Computed values

[DFT-PBE] lanthanum bismuth aluminum oxide LaBiAl2O6 (I-42m, tetragonal), (100) surface plane, 8.1 Å thick: mean distance to the nearest neighbour = 1.979 Å, distance between the film's outermost nuclei = 7.410 Å, shortest distance between two atoms = 1.831 Å
[PBE+D3(BJ)] Sb4Se3Te3 (P-1, triclinic), two-dimensional (2D) nanosheet, 1-layer: mean distance to the nearest neighbour = 2.871 Å, height between the outermost atoms = 7.602 Å, lattice constant a = 4.120 Å, lattice constant b = 7.092 Å
[DFT-PBE] potassium nickel iron arsenide KNiFeAs2 (I-4m2, tetragonal), (100) surface plane, 5.7 Å thick (remark: doubtful): mean distance to the nearest neighbour = 2.513 Å, distance between the film's outermost nuclei = 4.382 Å, shortest distance between two atoms = 2.249 Å
[DFT-PBEsol] KHg2 intermetallic, (110) surface slab, roughly 11 Å in thickness, outermost Hg sites occupied by Cd: mean distance to the nearest neighbour = 3.139 Å, height between the outermost atoms = 9.849 Å, distance from a replaced site to the nearest atom of the rest of the film = 2.924 Å
[DFT-PBE] iridium palladium germanide IrPdGe (P4/nmm, tetragonal), (100) surface plane, 9.7 Å thick: mean distance to the nearest neighbour = 2.466 Å, distance between the film's outermost nuclei = 8.018 Å, shortest distance between two atoms = 2.403 Å
[DFT-PBE] (0001)-oriented beta-Ge3N4 surface (P6_3/m, hexagonal), 4.7 Å thick: mean distance to the nearest neighbour = 1.800 Å, distance between the film's outermost nuclei = 3.829 Å, shortest distance between two atoms = 1.742 Å
[DFT-PBE] RuNi intermetallic (R-3m, rhombohedral), (10-10) surface plane, 5.3 Å thick: mean distance to the nearest neighbour = 2.501 Å, distance between the film's outermost nuclei = 4.377 Å, shortest distance between two atoms = 2.431 Å
[PBE+D3(BJ)] niobium selenide NbSe2 (P6_3/mmc, hexagonal), two-dimensional (2D) nanosheet, 1-layer: mean distance to the nearest neighbour = 2.599 Å, height between the outermost atoms = 3.366 Å, lattice constant a = 3.430 Å
[DFT-PBE] (110)-oriented CuAu-type NaBi surface, 12.2 Å thick: mean distance to the nearest neighbour = 3.373 Å, distance between the film's outermost nuclei = 10.36 Å, shortest distance between two atoms = 3.285 Å
[DFT-PBEsol] NbTiO4 (Cmmm), (100) surface, 6.6 Å film: mean distance to the nearest neighbour = 1.896 Å, distance between the film's outermost nuclei = 6.227 Å, shortest distance between two atoms = 1.810 Å
[DFT-PBE] TiO2(B), (100) surface plane, 11.8 Å thick: mean distance to the nearest neighbour = 1.845 Å, distance between the film's outermost nuclei = 10.14 Å, shortest distance between two atoms = 1.726 Å
[DFT-PBEsol] scandium indium gallium nitride ScInGaN3 (P3m1, trigonal), (11-20) surface plane, 9.5 Å thick: mean distance to the nearest neighbour = 2.056 Å, distance between the film's outermost nuclei = 8.279 Å, shortest distance between two atoms = 1.946 Å
[DFT-PBE] InGaN2 (P3m1), (11-20) surface, 6.8 Å film: mean distance to the nearest neighbour = 1.961 Å, distance between the film's outermost nuclei = 5.404 Å, shortest distance between two atoms = 1.866 Å
[DFT-PBE] gallium aluminum phosphide GaAl2P3 (Imm2, orthorhombic), (010) surface plane, 11.7 Å thick: mean distance to the nearest neighbour = 2.360 Å, distance between the film's outermost nuclei = 10.15 Å, shortest distance between two atoms = 2.334 Å
[DFT-PBEsol] potassium lanthanum titanium oxide KLaTiO4 (P4/nmm, tetragonal), (100) surface plane, 7.6 Å thick: mean distance to the nearest neighbour = 2.086 Å, distance between the film's outermost nuclei = 6.048 Å, shortest distance between two atoms = 1.713 Å
[DFT-PBEsol] stishovite (SiO2), (110) surface plane, 11.9 Å thick: mean distance to the nearest neighbour = 1.739 Å, distance between the film's outermost nuclei = 11.39 Å, shortest distance between two atoms = 1.681 Å